Computed values

We ran HSE on SrLiCuO2 (Imma) (1 + 1 superlattice) and found that its mean nearest-neighbour (NN) distance of lithium for a coordination number of 2 is 1.821 Å.